Calculated properties

| formula | symmetry | method | result |
|---|---|---|---|
| Sc5Zn24 | I-43m | DFT (r2SCAN) | Zn–Zn nearest-neighbor distance 2.43 angstrom; shortest Sc–Zn distance 2.78 angstrom |
| AgBaSe4Te2 | I-42m | r2SCAN+rVV10 | shortest Ag–Se distance 2.64 angstrom; shortest Te–Se distance 2.76 angstrom; shortest Ba–Se distance 3.36 angstrom |
| AuNpO8Te2 | C2/m | r2SCAN+rVV10 | shortest Np–O distance 1.76 angstrom; shortest Te–O distance 1.87 angstrom; shortest Au–O distance 2.03 angstrom |
| AgCs2F6Pd | Fm-3m | DFT (r2SCAN) | shortest Pd–F distance 2.08 angstrom; shortest Ag–F distance 2.34 angstrom; shortest Cs–F distance 3.12 angstrom |
| F6GePd | P-31c | DFT (r2SCAN) | shortest Ge–F distance 1.81 angstrom; shortest Pd–F distance 2.19 angstrom |
| C7H5NO3S | P21/c | r2SCAN+rVV10 | shortest H–N distance 1.04 angstrom; shortest C–H distance 1.08 angstrom; shortest C–O distance 1.23 angstrom; C–C nearest-neighbor distance 1.38 angstrom; shortest O–S distance 1.44 angstrom |
| FeSc4Zn3 | P4/mmm | DFT (r2SCAN) | shortest Sc–Fe distance 2.79 angstrom; shortest Sc–Zn distance 2.87 angstrom |
| CrFeNbV | F-43m | DFT (r2SCAN) | shortest Nb–Cr distance 2.62 angstrom; shortest Nb–Fe distance 2.62 angstrom; shortest V–Cr distance 2.62 angstrom |
| Cu2GeSe3 | Cmc21 | DFT (r2SCAN) | shortest Ge–Se distance 2.36 angstrom; shortest Cu–Se distance 2.40 angstrom |
| CuO6Sr2Ta | Fm-3m | DFT (r2SCAN) | shortest Cu–O distance 1.97 angstrom; shortest Ta–O distance 1.97 angstrom; shortest Sr–O distance 2.78 angstrom |
| B3Ba3ClO9Pb2 | C2221 | DFT (r2SCAN) | shortest B–O distance 1.38 angstrom; shortest Pb–O distance 2.30 angstrom; shortest Ba–O distance 2.68 angstrom; shortest Pb–Cl distance 3.16 angstrom |
| K2Cr2O7 | P-1 | DFT (r2SCAN) | shortest Cr–O distance 1.60 angstrom; shortest K–O distance 2.69 angstrom |